DFT results

substitutional Sn on the Ru site in amorphous Ru50Zr50 (mean over sites) was studied in PBEsol on r2SCAN geometries (remark: not checked against measurements; a learned potential made the glass; sites were chosen for an easy hop of the host's atom), where its vacancy exchange barrier with a neighboring Ru vacancy equals 0.89 eV.